Simulation summary

[DFT-PBEsol] Heusler Mn2VAl: formation enthalpy = -0.28 eV per atom
[DFT-HSE06] Sr8Cu16O15S (space group Fmm2): formation enthalpy = -1.41 eV per atom